[ωB97M-V//ωB97X-D3(BJ)] gaseous Sb(CF3)3, name: tris(trifluoromethyl)antimony: Sb 5p character of the orbital vacated on vertical ionization = 55 %, F 2p character of the orbital vacated on vertical ionization = 17 %, Sb 5s character of the orbital vacated on vertical ionization = 14 %, C 2p character of the orbital vacated on vertical ionization = 8 %, r_rms of the orbital vacated on vertical ionisation = 1.9 angstrom